Simulation summary

According to r²SCAN+SOC, ZnGeF4 in P-1 has a r2SCAN gap with the coupling of 4.41 eV.
At the r²SCAN level, LaMgAl3 in I-4m2 shows an elastic constant (C11) of 110 GPa, an elastic constant (C12) of 35.8 GPa, an elastic constant (C13) of 45.7 GPa, an elastic constant (C33) of 111 GPa, an elastic constant (C44) of 46.9 GPa and an elastic constant (C66) of 49.8 GPa.
At the r²SCAN level, Na$_{3}$TaF$_{8}$ in C2/c, monoclinic shows a field gradient Vzz (Ta) of 19.4 ×10²¹ V/m², a field gradient's asymmetry (Ta) of 0.51, a quadrupole coupling size (Ta) of 1486 MHz and a highest NQR line (Ta) of 310 MHz.
According to r²SCAN+rVV10, C8H8Br2CdN2S2 in P-1 has an elastic constant (C24) of -2.8 GPa, an elastic constant (C25) of -1.6 GPa, an elastic constant (C26) of -0.4 GPa, an elastic constant (C34) of -1.5 GPa, an elastic constant (C35) of -5.8 GPa and an elastic constant (C36) of 0.0 GPa.
At the r²SCAN level, Na3AgF7 in Cm shows a theoretical band gap of 0.2 eV.
At the r²SCAN+U+rVV10 level, Rb2LiTiBr6 in C2/m shows a volume of 30 Å³ per atom.
At the HSE level, Cs$_{3}$LaNb$_{2}$O$_{8}$ in P$\bar{3}$m1, trigonal shows a theoretical least direct gap of 5.99 eV and a theoretical band gap with spin-orbit coupling of 5.88 eV.
According to r²SCAN, Pd5AuBi4 in I4 has a mean Bader basin volume (Pd) of 19.0 Å³, a mean Bader basin volume (Au) of 20.1 Å³ and a mean Bader basin volume (Bi) of 23.6 Å³.
According to r²SCAN+rVV10, Ca₄BiAsI₂ in P2/m has a hole mass (along b) of 0.26 m_e, a hole mass (at 7° from the normal to the ab plane) of 3.2 m_e and a hole mass (at 7° from a) of 5.6 m_e.
At the r²SCAN+rVV10 shifted to the HSE06 gap level, C$_{16}$H$_{16}$Cl$_{2}$O$_{2}$Sn in Cc, monoclinic shows an onset of direct absorption at 1 per μm of 5.20 eV, a theoretical onset above band gap of 0.01 eV, an onset of direct absorption at 10 per μm of 5.68 eV, a direct absorption at 589 nm of 0.00 per μm and an efficiency of an ideal solar cell 0.5 μm thick by direct absorption of 0.0 %.
According to r²SCAN, Sc3AgGa in Cmcm has a states at the Fermi level per eV per atom of its element (Sc 3d) of 0.80, a states at the Fermi level per eV per atom of its element (Ag 4d) of 0.099, a states at the Fermi level per eV per atom of its element (Ga 4s) of 0.012 and a states at the Fermi level per eV per atom of its element (Ga 4p) of 0.30.
According to r²SCAN+rVV10 shifted to the HSE06 gap, ZnIn$_{2}$Te$_{4}$ in P$\bar{4}$2m, tetragonal has a theoretical onset above band gap of 0.07 eV, an onset of direct absorption at 10 per μm of 2.45 eV, a direct absorption at 589 nm of 5.3 per μm and an efficiency of an ideal solar cell 0.5 μm thick by direct absorption of 28.5 %.